1. single Ni dopant replacing a host atom 2.2 Å under the Ta(110) surface: rev-vdW-DF2 Ni z-coordinate relative to the top atoms of the clean slab (positive towards vacuum) -2.36 angstrom, distance of Ni from the ideal lattice position 0.12 angstrom, closest nickel–tantalum contact distance 2.71 angstrom, Bader charge of the nickel atom -0.75 e, greatest distance moved by a host atom 0.17 angstrom
2. one Ni solute atom at a top-plane substitutional site of the Rh(211) stepped surface: rev-vdW-DF2 Ni z-coordinate relative to the top atoms of the clean slab (positive towards vacuum) -0.12 angstrom, distance of Ni from the ideal lattice position 0.13 angstrom, closest nickel–rhodium contact distance 2.51 angstrom, Bader charge of the nickel atom 0.11 e, greatest distance moved by a host atom 0.02 angstrom
3. single Ni dopant replacing a host atom 4.4 Å under the Mo(110) surface: rev-vdW-DF2 Ni z-coordinate relative to the top atoms of the clean slab (positive towards vacuum) -4.44 angstrom, distance of Ni from the ideal lattice position 0.07 angstrom, closest nickel–molybdenum contact distance 2.69 angstrom, Bader charge of the nickel atom -0.41 e, greatest distance moved by a host atom 0.08 angstrom